Compound & Space group & System & Functional & Remark & Enthalpy of formation [eV per atom] & observed \\
\hline
K$_2$CuCoH$_6$ & P$\bar{3}$m1, #164 & - & r2SCAN & - & -0.25 & - \\
Cu$_2$SnSb & Amm2, #38 & - & mBEEF & doubtful: it includes the strain energy of another functional's geometry & 0.03 & - \\
LiNCO & R$\bar{3}$, #148 & - & PBEsol & - & -0.25 & - \\
Y2InGa2N5 & I4mm & - & PET-OMAD-S (machine-learned potential) & - & -0.72 & - \\
SiO$_2$ (silica) & C2/m, #12 & - & SevenNet-0 (machine-learned potential) & - & -2.84 & SiO2 (phase not stated): formation enthalpy = -911 kJ/mol \\
ordered Mg$_{0.8}$Zn$_{0.2}$Se$_{0.2}$Te$_{0.8}$ & Cm, #8 & - & PET-MAD-S 1.6 (machine-learned potential) & - & -1.04 & - \\
ordered Cs$_3$Ta$_{0.5}$Nb$_{0.5}$Po$_4$ & P$\bar{4}$3m, #215 & - & SCAN & - & -0.60 & - \\
SrGaBi2 & P4/mmm & - & PBEsol & - & -0.44 & - \\
V$_6$NiBi$_2$ & P$\bar{6}$2m, #189 & - & LDA & - & 0.25 & - \\
Sr$_2$BiI & P4/mmm, #123 & - & r2SCAN & - & -1.48 & - \\
CaMgO$_2$ (calcium magnesium oxide) & Pmmn, #59 & - & r2SCAN & - & -3.04 & - \\
SnPt2S2Se4 & P3m1 & - & HSE06 & doubtful: it includes the strain energy of another functional's geometry & -0.43 & - \\
AlZn$_2$SbO$_6$ & R3, #146 & - & MACE-MPA-0 (machine-learned potential) & - & -1.95 & - \\
Ta$_3$TiO$_8$ & I$\bar{4}$2m, #121 & - & r2SCAN & - & -2.83 & - \\
Sn$_3$Te$_4$ & R$\bar{3}$m, #166 & - & r²SCAN+rVV10 & - & -0.22 & - \\
TlCu$_2$InCl$_6$ & R$\bar{3}$, #148 & - & PBEsol & - & -0.82 & - \\
Sc$_3$Co$_2$Al$_4$ & P$\bar{6}$, #174 & moments aligned ferromagnetically & optB86b-vdW & doubtful: it includes the strain energy of another functional's geometry & -0.54 & - \\
MgPd$_2$Ag & Fm$\bar{3}$m, #225 & - & RPA@r²SCAN & - & -0.46 & - \\
C12F8AuN5O3 & C2 & - & rVV10 & - & -0.46 & - \\
ordered Ti$_3$Te$_{0.5}$S$_{0.5}$ & Pm, #6 & - & LDA & doubtful: it includes the strain energy of another functional's geometry & -0.65 & - \\
SnGe$_2$SeTe$_2$ & Immm, #71 & - & optB88-vdW & doubtful: it includes the strain energy of another functional's geometry & -0.21 & - \\
Zr$_4$NiPdGe$_2$Si$_2$ & Cm, #8 & - & PET-OMat-S (machine-learned potential) & - & -0.88 & - \\
Ba$_2$PdAg$_3$Ga$_4$ & P$\bar{4}$m2, #115 & - & r2SCAN & - & -0.39 & - \\
ordered Ge$_{0.25}$Si$_{0.75}$ & P$\bar{4}$m2, #115 & - & r2SCAN & - & 0.01 & - \\